PBEsol run on La2PdCu (space group P4/mmm) (remark: without LO-TO splitting) finished: highest optical phonon frequency at Γ = 112 cm⁻¹
HSE06 run on Au2TiF6 (space group P-31m) (remark: doubtful: it relaxed to a cell whose proportions differ from the given one's by over 8%; without LO-TO splitting) finished: highest optical phonon frequency at Γ = 611 cm⁻¹
PBEsol+D3(BJ) run on BaNa4P2 (space group R-3m, #166) finished: enthalpy of formation = -0.56 eV/atom
HISS run on ordered Rb0.5Cs0.25K0.25AgS (space group C2/m, #12) finished: average volume per atom = 27.4 Å^3/atom
BLYP run on Mg4CuIr (space group P4/mmm, #123) finished: density of states within about 0.2 eV of the Fermi energy = 0.351 states/eV per atom
HSE06 run on Ga2Cu6N (space group Fm-3m, #225) finished: average volume per atom = 12.4 Å^3/atom
LDA run on LaPtCu4 (space group F-43m) finished: enthalpy of formation = -0.29 eV/atom
G0W0+BSE run on ordered Sr0.5Ca0.5MoO4 (space group I-4, #82) finished: binding energy of the lowest zero-momentum exciton = 1.628 eV, first bright exciton energy E_X = 4.514 eV, refractive index at 589 nm including excitonic effects = 2.003
LDA run on Ca2SrBaP2O (space group I4mm, #107), -0.5% uniaxial strain along [001] finished: average volume per atom = 23.2 Å^3/atom
r2SCAN run on KNaLiVSe4 (space group I-4) finished: lowest Γ-point phonon frequency excluding acoustic modes (imaginary reported as negative) = 49.62 cm⁻¹
GW (G0W0@r2SCAN) run on BiAuRbCs (space group Ama2, #40) finished: calculated band gap = 1.62 eV
HISS run on SnPbSSe (space group P2/m, #10) finished: calculated band gap = 0.18 eV
PBEsol run on BiRbSeTe (space group R3m, #160) (remark: doubtful) finished: average high-frequency dielectric constant = 10.57, orientation-averaged phonon thermal conductivity at 300 K = 1.494 W/mK, phonon thermal conductivity perpendicular to the c-axis at 300 K = 1.633 W/mK, c-axis lattice thermal conductivity at 300 K = 1.216 W/mK, isotropic average of the lattice thermal conductivity tensor at 300 K in the absence of isotopic disorder = 1.499 W/mK, long-wavelength index of refraction (isotropic average) = 3.251
rVV10 run on ZrHfS3Te (space group P3m1), +1% biaxial strain in the (0001) plane finished: density of states within about 0.2 eV of the Fermi energy = 0.243 states/eV per atom, energy relative to the unstrained structure = 1.498 meV atom⁻¹, average in-plane stress (σ_xx + σ_yy)/2 (tensile > 0) = 1.095 GPa
r2SCAN run on Ca4Bi6O13 (space group Amm2), at 15 GPa (remark: without LO-TO splitting) finished: highest optical phonon frequency at Γ = 750 cm⁻¹
PBEsol run on ordered K0.6Li0.4I (space group Imm2, #44) finished: K_0 = 13 GPa